Computed values

## Rh$_{7}$Sn (Fm-3m), $\mathrm{Pb_{Sn}}$, substituted fraction x = 1/4
DFT-LDA results
density of states within about 0.4 eV of the Fermi level: 1.141 states/eV per atom

## TiMoAl$_{4}$, (001) film, t$_{film}$ ≈ 12 Å, surface ∥ parent {001}_tet
r2SCAN meta-GGA results
work function: 4.33 eV

## Na$_{2}$Fe$_{2}$OSe$_{2}$(100) slab (I4/mmm), 10.0 Å thick film
HSE06 hybrid DFT results
density of states within about 0.2 eV of the Fermi level: 0.060 states/eV per atom
spin polarisation near the Fermi level: -93.40 %
largest spin moment on one atom: 3.525 μB

## KCl$_{3}$(001) slab (P-1), 22.8 Å thick film
r2SCAN meta-GGA results
ionization potential: 7.31 eV

## PtBiSe (P213), (001) surface, 12.9 Å film
PET-MAD-S 1.6 (machine-learned potential) results
surface energy: 0.50 J/m2

## WCoGe2Si2 (P4/mmm)
DFT (PBEsol) results
density of states within about 0.4 eV of the Fermi level: 0.373 states/eV per atom
shear modulus (Hill average): 102.5 GPa
Young's modulus (Hill average): 259.4 GPa
elastic constant C11: 323.8 GPa
elastic constant C12: 126.9 GPa
elastic constant C13: 103.0 GPa

## delafossite CuAlO$_{2}$ (R-3m), $\mathrm{Pb_{Cu}}$, dopant: Pb, 6.25%
r2SCAN+rVV10 results
net spin moment of the cell: 1 μB
largest spin moment on one atom: 0.073 μB

## hcp Y (P6$_{3}$/mmc), $\mathrm{Sc_{Y}}$, substituted fraction x = 1/36
TM results
remark: doubtful: it includes the strain energy of another functional's geometry
substitution energy: 0.13 eV

## Ti2InS (R3m), Se substituting for S, 1 in 7
DFT (PBEsol) results
density of states within about 0.4 eV of the Fermi level: 0.734 states/eV per atom

## LaCoSb$_{2}$ (P4/nmm)
r2SCAN meta-GGA results
volume: 24.7 Å³/atom

## SrMgPtGa$_{2}$(100) slab (Imm2), 8.7 Å thick film
r2SCAN+SOC results
remark: doubtful: it includes the strain energy of another functional's geometry
surface energy: 1.00 J/m2

## Ni$_{5}$Pd$_{3}$B$_{4}$ (Cm)
BEEF-vdW results
volume: 10.9 Å³/atom